DFT results

| compound | space group | case | method | remark | vacuum work function [eV] | experiment |
|---|---|---|---|---|---|---|
| hafnium zirconium nitride (HfZrN$_{2}$) | #12 | (0 1 0) facet, 8.0 Å thick layer | DFT (PBEsol) | - | 3.32 | - |
| Hf$_{3}$ZrCN | #38 | (0 1 0) facet, 11.3 Å thick layer | DFT (PBEsol) | - | 3.46 | - |
| tin telluride (SnTe$_{5}$) | - | 2D form | DFT (PBE) | - | 4.88 | - |
| cobalt disilicide | #164 | (11$\bar{2}$0) facet, 4.2 Å thick layer | DFT-LDA | - | 4.88 | CoSi2 (Fm-3m): work function = 4.4 eV (approximate mid-value of reported values) |
| barium monosilicide | #63 | (1 0 0) facet, 9.9 Å thick layer | DFT (PBE) | - | 2.69 | - |
| titanium tantalum silicide (TiTaSi$_{4}$) | #11 | (0 1 0) facet, 3.6 Å thick layer | RPBE | - | 4.09 | - |
| RuB2-type osmium diboride | - | (1 0 0) facet, 8.6 Å thick layer | DFT (PBE) | - | 5.08 | - |
| orthorhombic dimolybdenum carbide | - | (0 0 1) facet, 7.8 Å thick layer | DFT (PBE) | - | 3.23 | Mo2C (phase not stated): work function = 4.74 eV |
| TaW | Cmmm | (100) surface, 6.4 Å film | DFT (PBEsol) | - | 4.13 | - |
| manganese cobalt phosphide (MnCoP) | #62 | (0 1 0) facet, 3.4 Å thick layer | DFT (PBE) | - | 4.50 | - |
| hcp Al | P63/mmc | (10-10) surface, 4.9 Å film | DFT (PBEsol) | - | 4.12 | Al (Fm-3m): work function = 4.08 eV (approximate, electrode metal) |
| TiNbCN | R3m | (11-20) surface, 7.7 Å film | DFT (r2SCAN) | - | 3.42 | - |
| In$_{2}$AlP$_{2}$Sb | #44 | (0 1 0) facet, 6.4 Å thick layer | DFT-LDA | - | 4.78 | - |
| gold copper germanide (AuCuGe$_{2}$) | #164 | (10$\bar{1}$0) facet, 13.7 Å thick layer | DFT (PBE) | - | 4.55 | - |
| tantalum tungsten nitride (TaWN$_{2}$) | #44 | (1 0 0) facet, 7.3 Å thick layer | DFT (PBE) | - | 4.52 | - |
| hexagonal close-packed nickel | - | (0001) facet, 16.1 Å thick layer | vdW-DF-C09 | - | 5.05 | Ni (phase not stated): work function = 5.15 eV (clean surface in vacuum) |
| TiVSi4 | P2/c | (010) surface, 16.9 Å film | DFT (PBE) | - | 3.83 | - |
| NbW$_{6}$ intermetallic | #12 | (1 1 0) facet, 13.2 Å thick layer | DFT (PBE) | - | 4.56 | - |
| omega-phase zirconium | - | (0001) facet, 11.4 Å thick layer | DFT (PBEsol) | - | 3.45 | Zr (P63/mmc): work function = 4 eV |
| molybdenum ditelluride | - | $\mathrm{Sb_{Te}}$ defect in a sheet, 12.5% Sb doping | DFT-LDA | doubtful | 5.02 | - |
| BiCu intermetallic | #194 | (11$\bar{2}$0) facet, 8.8 Å thick layer | DFT (PBE) | - | 4.18 | - |
| ilmenite nickel titanate | #148 | (0001) facet, 18.1 Å thick layer | DFT-LDA | - | 7.02 | - |
| Ni3Cd2Sn2 | C2/m | (001) surface, 4.9 Å film | DFT (PBE) | - | 4.31 | - |
| NiCu$_{2}$Al$_{4}$ intermetallic | #160 | (11$\bar{2}$0) facet, 4.1 Å thick layer | r²SCAN+rVV10 | - | 4.30 | - |
| HfTi$_{2}$ intermetallic | #12 | (1 0 0) facet, 21.2 Å thick layer | DFT (r2SCAN) | - | 3.42 | - |
| tin copper oxide (SnCuO$_{2}$) | #8 | 2D form, layer count 1 | rev-vdW-DF2 | - | 4.65 | - |
| α-cobalt | #194 | (0001) facet, 17.8 Å thick layer | DFT (PBE) | - | 4.97 | work function = 5.2 eV (single crystal, (0001) face, angle-resolved photoemission) |
| MgZnAsCl | P3m1 | sheet, 1 layer | DFT-LDA | doubtful | 3.44 | - |
| Ni$_{4}$As$_{3}$Bi | #44 | (1 0 0) facet, 3.7 Å thick layer | DFT (r2SCAN) | - | 4.59 | - |
| InGaO2 | P3m1 | sheet, 3 layers | PBE+D3(BJ) | doubtful | 4.49 | - |
| Ni2GeSi | - | (010) film, about 12 Å thick (on the ordered crystal's own axes), with Sn for the outermost Ge | DFT (r2SCAN) | - | 4.18 | - |
| nickel monosilicide | #59 | (0 1 0) facet, 8.2 Å thick layer | DFT (PBEsol) | - | 4.93 | NiSi (Pnma): work function = 4.7 eV |